non-crystalline Ga2O3, O atom (bonded to 3 Ga; 3.43 Å from the defect) at an O vacancy holding two H (charge +2; as one H on metal and a hydroxyl; the missing O was bonded to 3 Ga; nearest metals Ga at 1.7 Å, Ga at 2.1 Å, Ga at 2.9 Å, Ga at 3.3 Å and Ga at 3.4 Å) / r²SCAN (remark: such values missed their lab check; a learned potential made the glass) / ¹⁷O C_Q 5.96 MHz / electric-field-gradient (EFG) asymmetry η 0.49
2×1-reconstructed Ge(100) slab with both atoms of every dimer singly H-terminated, In atom (in C2H6In; bonded to 2 C, and to Ge of the surface) of the adsorbed product of the step Ge-H* + InMe3 → Ge-InMe2* + CH4, surface coverage 0.78 nm⁻² / r2SCAN ΔSCF on r2SCAN+rVV10 geometries (remark: not checked against measurements; the product may have lower forms) / In 3d5/2 chemical shift with respect to In bonded to 3 C in trimethylindium (TMI) vapor -1.31 eV / ΔBE_initial(In 3d5/2) vs. In bonded to 3 C in gaseous InMe3 0.90 eV / screening contribution to the In 3d5/2 binding-energy shift relative to gas-phase TMIn (In bonded to 3 C) -2.21 eV
amorphous In-Ga oxide (In:Ga = 1:2), hydroxyl's O at interstitial H (charge +1) / r²SCAN (remark: such values missed their lab check; a learned potential made the glass; some sites aren't minima in HSE06; some sites include a lasting rearrangement of the glass) / ¹⁷O NMR quadrupolar coupling magnitude abs(C_Q), averaged over 32 sites 5.70 MHz / smallest absolute ¹⁷O NQCC (C_Q) of 32 oxygen sites 2.96 MHz / largest absolute ¹⁷O NQCC (C_Q) of 32 oxygen sites 8.26 MHz / standard deviation (1σ) of the magnitude of the ¹⁷O quadrupolar coupling constant C_Q over 32 sites 1.28 MHz / average absolute quadrupolar coupling constant C_Q of O-17, 7 sites bonded to 2 Ga 6.46 MHz / mean magnitude of the ¹⁷O quadrupolar coupling constant C_Q over the 7 sites coordinated by 2 In and 1 Ga 4.32 MHz
amorphous In-Ga-Zn oxide (In:Ga:Zn = 2:3:1), Ga atom (bonded to 5 O; 3.27 Å from the defect) at interstitial H (charge -1; as a hydroxyl; nearest metals Zn at 2.4 Å, Zn at 2.5 Å, In at 2.6 Å, Ga at 2.9 Å and Ga at 3.3 Å) / HSE06 on r2SCAN geometries (remark: such values missed their lab check; a learned potential made the glass; metals trap two of the electrons, and in HSE06 such forms are almost never as stable as charge +1; includes a lasting rearrangement of the glass) / C_Q (e²qQ/h) of ⁷¹Ga -9.9 MHz
amorphous In-Zn oxide (In:Zn = 1:5), O atom (bonded to 1 In and 3 Zn; 3.86 Å from the defect) at interstitial H (charge +1; as a hydroxyl; nearest metals Zn at 2.4 Å, Zn at 2.5 Å, Zn at 2.5 Å, Zn at 2.6 Å and Zn at 2.6 Å) / HSE06 on r2SCAN geometries (remark: such values missed their lab check; a learned potential made the glass; includes a lasting rearrangement of the glass) / ¹⁷O C_Q -1.95 MHz
(10-10) face of ruthenium with one iridium atom incorporated substitutionally in its first atomic layer / BEEF-vdW on rescaled rev-vdW-DF2 geometries (remark: the same calculation in rev-vdW-DF2 missed its lab check on pure metals) / E_f(Ir_Ru) with respect to solid Ir and Ru -0.33 eV / segregation energy relative to the equivalent site 4.6 Å below the surface (negative if this site is favored) -0.11 eV
amorphous In-Ga mixed oxide with a molar In-to-Ga ratio of 2:1, O atom (neighbours Ga at 1.93 Å (which has 4 O), In at 2.10 Å (6 O), In at 2.17 Å (6 O), In at 2.34 Å (7 O)), defect-free, melt-quenched sample 4, broadened by 1 eV, energy scale aligned to the experimental peak of ZnO / r2SCAN with half a core hole (remark: such values missed their lab check; a learned potential made the glass) / O K-edge absorption onset at a cross section of 0.25 Mb 532.26 eV / centre of gravity of the oxygen K-edge X-ray absorption spectrum over 528–548 eV 538.80 eV / photon energy of the 1st of 2 absorption maxima at the oxygen K edge 534.1 eV / energy of the 2nd of 2 peaks in the O K-edge XANES 538.2 eV
Al(CH3)2Cl* on Al/Cu-terminated η2-CuAl(001), Miller indices in the b < c < a setting / rev-vdW-DF2 (remark: this method missed its lab check on binding energies) / harmonic Gibbs free energy of adsorption at 10 Pa and 200 °C -0.22 eV / harmonic Gibbs free energy of adsorption at 10 Pa and 300 °C 0.06 eV / harmonic Gibbs free energy of adsorption at 10 Pa and 400 °C 0.34 eV
alpha-quartz silica (P3221, No. 154), complex of a substitutional C impurity at the Si site and a substitutional Zr impurity at the Si site, charge -1, spin 1/2, about C1 symmetry, nucleus: O with 1 C at 1.31 Å and 1 Zr at 2.00 Å, 1.31 Å from the atom with the most spin / PBEsol on HSE06 geometries (remark: a lower, rearranged state exists) / ¹⁷O hyperfine coupling (Axx + Ayy + Azz)/3 -68.4 MHz / anisotropic ¹⁷O hyperfine coupling constant b (A∥ = a + 2b) -16.1 MHz / CQ(¹⁷O) -7.14 MHz / local spin population from Voronoi analysis 0.102 electrons
β-Si3N4(0001) with 6.0 NH2 and 6.0 NH per nm², after 4.0 exchanges per nm² of NH2 for Cl, one impact of a neutral 25 eV Ar atom, incident along the normal, aimed at a point 0.1 Å from the highest Si atom, on a line that passes 0.53 Å from H 0.8 Å above the top and 0.93 Å from N at the top, slab at 0 K, depths below the host's highest atom, negative above it / r2SCAN molecular dynamics (remark: one trajectory, not a mean) / instantaneous separation r between the projectile and its nearest neighbour at 1.2 fs 2.97 angstrom / instantaneous separation r between the projectile and its nearest neighbour at 7.1 fs 2.33 angstrom / instantaneous separation r between the projectile and its nearest neighbour at 13 fs 1.75 angstrom / instantaneous separation r between the projectile and its nearest neighbour at 18.9 fs 1.49 angstrom / instantaneous separation r between the projectile and its nearest neighbour at 24.8 fs 1.92 angstrom / instantaneous separation r between the projectile and its nearest neighbour at 26.3 fs 1.89 angstrom
amorphous Ga-Zn oxide (Ga:Zn = 2:1), O atom (bonded to 3 Ga; 3.93 Å from the defect) at an O vacancy (charge +2; the missing O was bonded to 3 Ga; nearest metals Ga at 2.1 Å, Ga at 2.1 Å, Ga at 2.6 Å, Ga at 2.8 Å and Zn at 2.9 Å) / r²SCAN (remark: not checked against measurements; a learned potential made the glass; without the cell's charged background, about 0.2 eV higher per unit of positive charge; with the core hole its sign may differ) / initial-state O 1s core-level binding energy shift relative to the O average in the defect-free film 1.03 eV / defect-induced initial-state shift in the O 1s binding energy of the same atom 0.69 eV
parallel bilayer of MoSi2N4 in AbBcBbA AbBcBbA stacking, ε_biaxial = +4%, registry given bottom first, anions in caps / LDA (remark: not checked against measurements) / relative energy with respect to AbBcBbA BcCaCcB stacking 57.53 meV per unit cell / interlayer gap Δz between the interfacial atomic planes 3.709 angstrom
amorphous In-Ga-Zn oxide (In:Ga:Zn = 3:2:1), Zn atom (bonded to 5 O; 3.52 Å from the defect) at an O vacancy holding two H (charge +2; as one H on metal and a hydroxyl; the missing O was bonded to 2 In, 1 Ga and 1 Zn; nearest metals Zn at 1.8 Å, Ga at 1.9 Å, In at 2.8 Å, In at 2.8 Å and In at 3.2 Å) / r²SCAN (remark: not checked against measurements; a learned potential made the glass; without the cell's charged background, about 0.2 eV higher per unit of positive charge; with the core hole its sign may differ) / initial-state Zn 1s core-level binding energy shift relative to the Zn average in the defect-free film -0.29 eV / defect-induced initial-state shift in the Zn 1s binding energy of the same atom 0.05 eV
alpha-alumina, substitutional C impurity at the Al site, net charge +1, off-centre C in the optimised geometry / r2SCAN + T-matrix (remark: not checked against measurements; the defect's scattering is probably a little low; a charged defect's resonance can depend on the cell's size) / lowest resonant phonon-scattering frequency, sharp or broad, from the scattering phase shifts 7.7 THz
4H-silicon carbide, complex of a substitutional Al impurity at the Si site and a substitutional Cl impurity at the C site, charge-state-specific ground-state geometry / HSE (remark: not checked against measurements) / relaxation volume ΔV_rel of the 0 charge state 14.5 Å³ / rate of change of formation energy with (001) in-plane biaxial tensile strain at charge 0 -448 meV/% / lowest slope of formation energy vs. tensile strain among defect orientations, uniaxial stress along [100], charge 0 -192 meV/% / dE_f/dε for uniaxial stress ∥ [100] (ε > 0 in tension, q = 0, max. over orientations) -148 meV/%
zincblende gallium arsenide, substitutional Ta impurity at the Ga site, charge +1, spin 1/2, about D2d symmetry, nucleus: Ta with 4 As at 2.50 Å, part of the defect and with the most spin / PBEsol on HSE06 geometries (remark: transition-metal guests' couplings missed their lab check; much of the isotropic part may be the PAW potential's error; the PAW potential made test molecules' isotropic parts too large; the orbital term is left out, and may be large; the isotropic part lacks core polarization) / A_iso(¹⁸¹Ta) -62.3 MHz
aqueous OH⁻ cleavage of the Si-Sb bond of the Si(OH)3-SbH2 cluster, a model of antimony-doped silicon, plus 3 explicit H2O, etchant conc. 1 M, proceeding associatively / ωB97M-V/SMD//B3LYP-D4 (remark: this method missed its lab check) / gas-phase electronic contribution to the activation free energy at 25 °C 36.1 kJ mol⁻¹ / continuum solvation contribution to ΔG‡ at 25 °C 11.6 kJ mol⁻¹ / zero-point energy contribution to the Gibbs free energy of activation at 25 °C -2.6 kJ mol⁻¹ / thermal enthalpy correction to ΔG‡ (excluding ZPE) at 25 °C -3.4 kJ mol⁻¹ / −TΔS contribution to ΔG‡ at 25 °C 9.6 kJ mol⁻¹
SnF4(001), reaction Sn(CF3COO)3* + F* → Sn vacancy + SnF(CF3COO)3(g) at a top Sn atom (originally bonded to 6 F), 1.65 nm² cell / r2SCAN+rVV10 (remark: not checked against measurements; a state may be metastable) / etch product desorption energy 3.47 eV
formation of Ge(OH)(OOH)(OGeH3)2 and GeH3(OH) from H2O2 and Ge(OH)(OGeH3)3 in aqueous solution, pure water as a continuum only, non-dissociated solutes at 1 mol/L / r2SCAN-D4/SMD//B3LYP-D4 (remark: checked against only a few measurements) / ΔrG(25 °C) 11.0 kJ mol⁻¹
H2S/zb-ZnS(110) (one molecule per top-layer Zn, 1/3 dissociated into SH and H), band of the S-H stretch of weakly hydrogen-bonded SH2 bonded to Zn (one mode per cell) at the reacting site after the step S-H* + HfCl4 → S-HfCl3* + HCl, A_cell = 1.2 nm² / rev-vdW-DF2 (remark: not checked against measurements; the product may have lower forms) / IR intensity per cell with the field normal to the surface 1.0 km/mol
reaction Ni(iPr-amd)2* → Ni(CH3CH(CH2)NC(CH3)NCH(CH3)CH3)(iPr-amd)* + H* on Al/Ni-terminated NiAl(110) precovered with 8.5 H per nm², 1.64 nm² cell, iPr-amd: N,N'-diisopropylacetamidinate / harmonic transition-state theory on optB88-vdW//rev-vdW-DF2 (remark: the same calculation in rev-vdW-DF2 missed its lab check on clean surfaces' barriers; the barrier may be too low, as DFT didn't follow the whole path; any barrier to entering the layer is left out; may be too fast, as any rise to the separated fragments isn't counted) / log10 of the unblocked reaction probability per gas-surface encounter at 300 °C (no blocking by the layer) -2.1
heavily doped AlAs (F-43m) with 1.56% substitution of Al by Zn ([Zn] = 3.4×10²⁰ cm⁻³), periodically repeated neutral dopants, lattice constants fixed at the undoped r2SCAN values, no SOC / r²SCAN (remark: the same calculation in HSE06 missed its lab check) / Drude effective mass for an equal density of holes in the rigid bands of the undoped host 0.539 m_0 / unscreened ħω_p (undoped host, rigid bands, same hole concentration) 0.935 eV
trigonal divanadium nitride (P-31m, No. 162), substitutional Be impurity at the N site, lowest-energy inequivalent site, rich limits bounded by the elemental phases or spontaneous vacancy formation, competing compounds not considered / PBEsol on r2SCAN geometries (remark: not checked against measurements) / solution energy of Be under V-rich conditions, relative to bulk Be 1.63 eV / solution energy of Be under N-rich conditions, relative to bulk Be 5.00 eV
monolayer Sn2SSe in the SnS structure, Sn and S on top, Sn and Se at the bottom, high-symmetry nonpolar form, at the FE lattice parameters / r²SCAN (remark: not checked against measurements) / energy measured from that of the polar phase 234.69 meV per 4-atom cell